Calculated properties

Within HSE06, Cd on Ga's site next to In on Ga's site in wurtzite GaN (space group P63mc) (charge 0, spin 1/2, about Cs symmetry, nucleus: Ga with 4 N at 1.89 to 1.95 Å, 3.91 Å from the atom with the most spin, mean of 2 alike) (remark: the isotropic part lacks core polarization) is found to have a Fermi contact term for ⁶⁹Ga of -25.6 MHz and an anisotropic part (A∥ − a_iso)/2 of the ⁶⁹Ga hyperfine interaction of -0.44 MHz.

the elementary step IrH(CO)4* → Ir(CO)4* + H* on NH-covered Ir(111) with 5.8 preadsorbed NH per nm² (slab area 1.03 × 10⁻¹⁴ cm² per cell) was studied in harmonic transition-state theory on rev-vdW-DF2 (remark: this method missed its lab check on clean surfaces' barriers; the layer rearranges into a higher form than its reference, and a lower one may exist; may be too fast, as any rise to the separated fragments isn't counted), where its log10 of the reactive uptake coefficient at 300 °C, excluding site blocking by the layer equals 0.0.

the gas-phase protolysis Pt(CH3)Cl(CO)2 + HCl → PtCl2(CO)2 + CH4 was studied in PBE0-D3(BJ)//ωB97X-D3(BJ) (remark: the same calculation in ωB97M-V missed its lab check on transition metals' reaction enthalpies), where its heat of reaction ΔH at 298 K equals -67.0 kJ mol⁻¹.

Within r²SCAN+rVV10, ZrO2:(La,V) in the polar Pca2₁ phase, on 3.12% and 3.12% of cation sites respectively (zero external stress, single Zr30LaVO64 SQS cell, concerted ferroelectric switching by O migration across the cation layers via Pbcm) (remark: this method missed its lab check; real films switch at far lower fields) is found to have an E_c,int from the path's maximum slope, forward direction of 12.1 MV/cm and an E_c (intrinsic, max. path slope, backward) of 10.9 MV/cm.

Within r²SCAN+rVV10, a single cobalt adatom on Mo(110) whose surface layer is a quarter Mn (remark: not checked against measurements; the added element's arrangement is assumed) is found to have a lowest hopping diffusion barrier of 0.521 eV.

Within r²SCAN-D4//ωB97X-D3(BJ), the reactant complex of the gas-phase oxidative addition IrCp(CO) + HBr → IrHCpBr(CO) (triplet) (remark: not checked against measurements; strong spin-orbit coupling is left out) is found to have a H − H(separated reactants) at 298 K of -44.6 kJ mol⁻¹.

A Zn atom (bonded to 5 O; 3.73 Å from the defect) at an O vacancy (charge +2; the missing O was bonded to 1 In, 1 Ga and 1 Zn; nearest metals Ga at 2.4 Å, Zn at 2.6 Å, In at 2.6 Å, Ga at 2.8 Å and Ga at 2.9 Å) in amorphous In-Ga-Zn oxide (In:Ga:Zn = 1:4:1) was studied in HSE06 on r²SCAN geometries (remark: such values missed their lab check; a learned potential made the glass), where its nuclear quadrupole coupling constant C_Q of ⁶⁷Zn equals -23.2 MHz.

Within RPBE//rev-vdW-DF2, the reaction SiClI* → SiCl* + I* on Sc/Si-terminated ScSi(010) (axes c < a < b) is found to have an activation energy (E_a) relative to the adsorbed reactant state of 0.21 eV.

Within r²SCAN, S_i in aluminum (space group Fm-3m) (in equilibrium with S2 at 1 bar, compound phases excluded) (remark: not checked against measurements) is found to have a base-10 logarithm of the solid solubility of sulfur at 100 °C in atoms per matrix atom of -25.4, a base-10 logarithm of the solid solubility of sulfur at 400 °C in atoms per matrix atom of -16.2 and a base-10 logarithm of the solid solubility of sulfur at 800 °C in atoms per matrix atom of -11.8.

Within r²SCAN on r²SCAN+rVV10 geometries, intact adsorbed octafluorocyclobutane on am-Al2O3 with a surface OH concentration of 7.2 per nm² (θ = 0.90 nm⁻²) (remark: one small patch, and a learned potential made the glass; the surface is metastable, as it has a lower form; a bond of the surface opens) is found to have a change in vacuum level on adsorption (after minus before) of 0.03 eV.

Within r²SCAN+rVV10, a C atom (in C2H5; bonded to 2 H and C, and to Ga of the surface) of reacted GaEt3 (split into C4H10Ga (on O) and C2H5 (on Ga)) on bare β-Ga2O3(010) (coverage 0.73 per nm²) (remark: the surface is metastable, as it has a lower form; other products may be lower) is found to have an interatomic distance between bonded C and H atoms of 1.09 Å, an interatomic distance between bonded C atoms of 1.53 Å, a d(C–Ga_surf) of 1.96 Å and a vertical position with respect to the top non-H surface atom prior to adsorption of 1.7 Å.

Within rev-vdW-DF2//r²SCAN+rVV10, the reaction O-La(iPrCp)2* + O3 → O-La(iPrCp)(iPrCpO3)* (oxidant's insertion; following O-H* + La(iPrCp)3 → O-La(iPrCp)2* + iPrCpH; the grafted La is bonded to two O and two OH of the surface) on silanol-terminated SiO2(101) in the α-cristobalite structure, α_OH = 4.9 OH/nm² (single silanols only) (slab model with a 1.63 nm² lateral cell) (remark: not checked against measurements; a barrierless path may exist; a higher saddle may lie on the way; one determinant describes ozone poorly; other bonds change too; the reference surface relaxed to a lower form) is found to have a reverse barrier of 2.36 eV.

The Mg_Al–Zn_Al center in 2H-aluminum nitride (charge -1, spin 1/2, about Cs symmetry, nucleus: N with 3 Al at 1.85 to 1.86 Å and 1 Mg at 2.07 Å, 3.15 Å from the atom with the most spin) was studied in HSE06, where its l = 1 component of the spin population in the atom's PAW sphere equals 0.041 electrons.

Within r²SCAN+rVV10, a top Mg atom (originally bonded to 5 F) carrying 1 N2H4 on MgF2(110) (1.58 nm² cell) is found to have a QTAIM charge of the Mg atom of 1.79 e, a total Bader charge on the ligands of 0.05 e, an outward displacement of the Mg atom of 0.06 Å, a shortest Mg–surface bond length of 1.96 Å and a number of bonds still linking the Mg atom to the surface of 5.

Within r²SCAN, (Sr, Ti)-codoped w-GaN with Sr on 4.17% and Ti on 4.17% of cation sites (stress-free, single Ga44Sr2Ti2N48 special quasirandom structure, lowest-barrier path found without constraints for polarization reversal in 48 formula units) (remark: not checked against measurements) is found to have a polarisation switching barrier of 98.9 meV per formula unit.

the gas-phase silylation MoO2Br2 + Si2Cl6 → MoO2(SiCl3)Br + SiBrCl3 was studied in ωB97X-D3(BJ) (remark: a species has a lower, rearranged form), where its newly formed Mo–Si bond distance in product 1 equals 2.53 Å, its Mayer's bond order for the new molybdenum-silicon bond in the first-listed product equals 0.89 and its partial atomic charge (Hirshfeld) on Mo in product 1 equals 0.74 e.

Within HSE06, N_O in rutile stannic oxide (overall spin moment 2 μB when the defect charge is +3, 1 μB when it is +2) (remark: it has rearranged away from the named sites; one charge is never the lowest (negative U); such barriers missed their lab check, and real ones can be far lower) is found to have a ΔE_b for e⁻ capture (Marcus), initial charge state +3 of 0.06 eV, a classical barrier to hole trapping by the defect in charge state +2, from configuration-coordinate curves of 0.09 eV and a Marcus-theory energy barrier to hole capture, initial charge +2 of 0.09 eV.

the reaction Al(CH3CH(CH2)CH3)2(hfac)* → Al(CH3CH(CH2)CH3)2* + hfac* on Al/Cu-terminated θ-CuAl2(101) (hfac: hexafluoroacetylacetonate) was studied in harmonic transition-state theory on RPBE//rev-vdW-DF2 (remark: the surface itself rearranges; DFT didn't follow the whole path; the reactant is unbound in this method, so this means little), where its log₁₀ of the forward rate constant k_f (s⁻¹) at 200 °C equals 8.1, its log₁₀ of the forward rate constant k_f (s⁻¹) at 300 °C equals 9.3 and its log₁₀ of the forward rate constant k_f (s⁻¹) at 400 °C equals 10.1.

Within HSE06 ΔSCF on r²SCAN+rVV10 geometries, an N atom (in C2H6N; bonded to 2 C, and to Hf of the surface) of the adsorbed product of the step SiH(NMe2)3 → SiH(NMe2)2* + NMe2* on clean (-111)-oriented monoclinic HfO2 surface (θ = 0.76 nm⁻²) (remark: its lab check passed, but had no case like this; the product may have lower forms) is found to have a N 1s binding energy (referenced to the vacuum level of the adsorbate-free surface, calibrated to one measured line) of 402.21 eV.

a polar Pca2_1 Hf0.5Zr0.5O2(001) slab between the Ti faces of two TiN(111) electrodes shorted together (8 cation planes thick, ordered alloy, rock-salt TiN strained to fit the film, abrupt single-domain model, polarization counted from cubic fluorite, polarized from bottom to top, with one added O atom between cation planes 5 and 6 from the bottom, one per 79 Å², neutral cell, planes counted from the interface that the polarization points away from) was studied in r²SCAN+rVV10 (remark: not checked against measurements; the added atom left the layer that it was put in; the film became distorted at an interface), where its layer-projected DOS at the Fermi energy, cation layer 7 equals 0.057 per eV per cation and its layer-projected DOS at the Fermi energy, cation layer 8 equals 0.33 per eV per cation.

The band of the O-H stretch of hydrogen-bonded OH bonded to Ga and In (the lower in wavenumber of 2 such; one mode per cell) at the reacting site before the step O-H* + O-WF5* → (O)2WF4* + HF (earlier: WF6 binds at O-H and loses F as HF) on amorphous InGaZnO4 with 6.9 OH per nm² (1.2 nm² cell) was studied in r²SCAN+rVV10 (remark: such values missed their lab check in r2SCAN+rVV10; one small patch, and a learned potential made the glass; rough for a hydrogen-bonded group), where its 0→1 transition wavenumber (Morse oscillator estimate) equals 2984 cm⁻¹.

Within ωB97M-V//r²SCAN+rVV10, the reaction O-H* + AlCl3 → O-AlCl2* + HCl (first ligand exchange) on hydroxylated cubic bixbyite In2O3(111) with 3.4 bridging OH groups per nm² (slab model with a 1.78 nm² lateral cell) (remark: r2SCAN+rVV10 missed its lab check on barriers; the saddle may be that of another motion) is found to have an activation barrier relative to the adsorbed state of 1.20 eV, an apparent activation energy (TS relative to the separated reactants) of -2.07 eV, a reverse barrier from an intermediate of 0.31 eV and an energetic span δE, max(E_j − E_i) with state j after state i, desorption included of 1.53 eV.

Within r²SCAN, P diffusing interstitially in cubic boron arsenide (path: the lowest for long-range travel, charge +1) (remark: a rival form or path lies close; not checked against measurements) is found to have a migration volume ΔV_m = ∂E_m/∂P of -5.2 Å3, a minimum ∂E_m/∂ε_biax over orientations, (001) plane, tensile strain positive of 20 meV/%, a highest slope of migration energy vs. tensile biaxial strain in the (001) plane among hop orientations of 114 meV/%, a min. dE_m/dε over orientations (uniaxial stress ∥ [110], tensile ε > 0) of -112 meV/% and a max. dE_m/dε over orientations (uniaxial stress ∥ [110], tensile ε > 0) of 132 meV/%.

an O vacancy with added N near the interface of SiO2 on the polar faces of Al0.25Ga0.75N (1.0 Å into the amorphous SiO2 from interface 1, the metal face, (0001), of Al0.25Ga0.75N against SiO2) was studied in HISS (remark: one site in one model; not checked against measurements), where its binding energy of N relative to a free N atom (positive if bound), charge state +1 before and after binding equals 4.79 eV, its binding energy of N relative to a free N atom (positive if bound), charge state 0 before and after binding equals 5.22 eV and its binding energy relative to an isolated N atom with the Fermi level at the conduction band minimum of Al0.25Ga0.75N (positive = bound) equals 6.36 eV.

A surface Ti atom (bonded to 6 O; 1.5 Å below the adsorbate-free surface's top heavy atom) beside the adsorbed product of the step O-H* + Ti(OMe)4 → O-Ti(OMe)3* + MeOH on anatase TiO2(001) hydroxylated to 4.7 terminal OH groups/nm² (θ = 0.78 nm⁻²) was studied in r²SCAN ΔSCF on r²SCAN+rVV10 geometries (remark: its lab check passed, but had no case like this; the real surface's full reconstruction is left out; its calibration, in a metal, may not carry over; the product may have lower forms; less sure, as electrons probably drifted into a level that the hole pulls down; less sure for a transition metal in a compound), where its Ti 2p3/2 binding energy (referenced to the vacuum level of the adsorbate-free surface, calibrated to one measured line) equals 463.53 eV.

Within rev-vdW-DF2, an ordered monolayer of the carboxylic acid C8H8O2 (R-COOH → RCOO* + ½ H2, R = benzyl) on clean gold (111) surface (molecules packed at 4.58 per nm², 2 to a cell) (remark: this kind of calculation missed its lab check; such changes were mostly too negative; without the herringbone reconstruction) is found to have a ΔΦ of -0.64 eV.

CH2OH on Ru(10-15) with 1.2 dmpd nm⁻² preadsorbed (1.69 nm² cell, dmpd: 2,4-dimethylpentadienyl) was studied in RPBE//rev-vdW-DF2 (remark: the same calculation in rev-vdW-DF2 missed its lab check on clean surfaces; the clean surface's cell may differ in width), where its change in adsorbate binding energy from the clean surface (positive = weakened, negative = strengthened) equals 0.13 eV.

Within ωB97M-V/SMD//B3LYP-D4, the intermediate in the aqueous cleavage of the Ge-O bond of Ge(OH)3-OSiH3 (a cluster model of SiGe's oxide) by HF2⁻ (1 further explicit water, etchant at 1 mol/L, associative path; at this point: adduct) is found to have a Ge–O(leaving group) Wiberg bond index of 0.69, an IAO atomic charge at the Ge centre of 1.76 e, a net atomic charge of the leaving O from IAO population analysis of -0.99 e and a Wiberg index of the Ge–F bond just formed of 0.46.

Within binary-encounter-Bethe (BEB) theory on G0W0 levels//ωB97X-D3(BJ), gaseous Br2 (name: bromine) (remark: this method missed its lab check) is found to have a maximum total ionisation cross section by electron impact of 8.47 Å².

An O atom (bonded to 2 In and 2 Zn; 3.72 Å from the defect) at an O vacancy holding one H (charge -1; as H on metal; the missing O was bonded to 3 In; nearest metals In at 1.9 Å, In at 2.0 Å, In at 3.4 Å, In at 3.5 Å and Zn at 3.5 Å) in amorphous In-Zn-O with In:Zn = 5:1 was studied in LAK on r²SCAN geometries (remark: such values missed their lab check; a learned potential made the glass; it may ionize in a larger cell; metals trap two of the electrons, and in HSE06 such forms are almost never as stable as charge +1), where its ¹⁷O NMR quadrupolar coupling parameter C_Q equals 3.42 MHz.

Within r²SCAN with semicore states, an O atom (bonded to 1 In and 2 Ga at 1.84 to 2.17 Å) in amorphous In-Ga-O with In:Ga = 1:2 (pristine structure from quench run 4) (remark: such values missed their lab check; a learned potential made the glass) is found to have a ¹⁷O NMR quadrupolar coupling parameter C_Q of 6.02 MHz.

Al_Zn in zinc-blende ZnS was studied in r²SCAN with HSE06 band edges (remark: this method missed its lab check), where its highest stable charge state equals 1 e and its q_min (lowest stable charge state) equals 0.00 e.